[DFT (r2SCAN)] low-density a-InGaZnO4 (ρ = 4.75 g/cm³), In atom (neighbours O at 2.13, 2.14, 2.14, 2.23 and 2.29 Å; H at 1.90 Å; nearest metal Zn at 2.99 Å; 1.9 Å from the defect) at interstitial H (charge -1; as H on metal; nearest metals In at 1.9 Å, In at 1.9 Å, Ga at 3.2 Å, Ga at 3.2 Å and Zn at 3.3 Å) (remark: not checked against measurements; a learned potential made the glass; usually not the lowest form at this charge; includes a lasting rearrangement of the glass; without the cell's charged background, about 0.2 eV higher per unit of positive charge; with the core hole its sign may differ): In 1s binding energy shift in the initial-state approximation, relative to the In mean in the pristine film = -0.16 eV, initial-state ΔBE(In 1s) vs. the same atom without the defect = -0.12 eV
[DFT (r2SCAN)] amorphous In-Ga-Zn oxide (In:Ga:Zn = 5:1:6), In atom (bonded to 5 O; 3.61 Å from the defect) at an O vacancy holding one H (charge +1; as H on metal; the missing O was bonded to 1 In and 3 Zn; nearest metals Zn at 1.8 Å, In at 2.1 Å, Zn at 2.4 Å, Zn at 2.4 Å and In at 3.6 Å) (remark: not checked against measurements; a learned potential made the glass; without the cell's charged background, about 0.2 eV higher per unit of positive charge; with the core hole its sign may differ): In 1s binding energy shift in the initial-state approximation, relative to the In mean in the pristine film = 0.14 eV, initial-state ΔBE(In 1s) vs. the same atom without the defect = 0.15 eV
[DFT (r2SCAN)] amorphous indium gallium zinc oxide with an atomic ratio of In:Ga:Zn = 1:1:4, In atom (bonded to 5 O; 2.87 Å from the defect) at an O vacancy holding one H (charge +1; as H on metal; the missing O was bonded to 4 Zn; nearest metals Zn at 2.1 Å, Zn at 2.3 Å, Zn at 2.4 Å, Zn at 2.6 Å and Zn at 3.3 Å) (remark: not checked against measurements; a learned potential made the glass; includes a lasting rearrangement of the glass; without the cell's charged background, about 0.2 eV higher per unit of positive charge; with the core hole its sign may differ): In 1s binding energy shift in the initial-state approximation, relative to the In mean in the pristine film = 0.21 eV, initial-state ΔBE(In 1s) vs. the same atom without the defect = 0.09 eV
[DFT (r2SCAN)] amorphous In-Zn mixed oxide with a molar In-to-Zn ratio of 1:1, In atom (bonded to 6 O; 3.96 Å from the defect) at an O vacancy (charge 0; the missing O was bonded to 2 In and 2 Zn; nearest metals Zn at 1.6 Å, In at 2.0 Å, Zn at 2.1 Å, In at 2.3 Å and Zn at 3.4 Å) (remark: not checked against measurements; a learned potential made the glass; it may ionize in a larger cell; with the core hole its sign may differ): In 1s binding energy shift in the initial-state approximation, relative to the In mean in the pristine film = 0.26 eV, initial-state ΔBE(In 1s) vs. the same atom without the defect = 0.05 eV